Calculated properties

DFT-HSE06 predicts that Ca₂Mg₂AsSe₂Cl (Imm2, No. 44) has a computed band gap of 2.35 eV.

HISS+SOC gives Zr₃TaN (Pm3̄m, No. 221) (in the Ti₃TaN lattice) a computed band gap of 0.00 eV.